Calculated properties

formula  space group  system  method  cell volume per atom [Å³ per atom]
Ti3CN2  Immm  +1.2% equibiaxial strain in (010)  MACE-MPA-0 (machine-learned potential)  9.9
MoAs  P63/mmc  -  PBE  16.4
GaInBN3  P3m1  -  PET-OMAD-S (machine-learned potential)  10.8
CdPbSSe  P3m1  -  PBE  25.5
ordered Sc0.75Al0.25N  C2/m  -  r²SCAN  10.7
TaBaO3  Pm-3m  -2% equibiaxial strain in (111)  r²SCAN  13.5
InBN2  Cm  +2% uniaxial strain along [010]  LDA  11.2
CuBiNCl  R3m  -  rev-vdW-DF2  17.7
AlRu2Ta  P4/mmm  -  r²SCAN  14.5
ordered In1.5Ga0.5O3  R3  -1.6% equibiaxial strain in (10-10)  PBEsol  11.7
MoTiC  P3m1  -  MACE-MPA-0 (machine-learned potential)  12.3
RuTa2CN2  Cm  -  PBE  11.7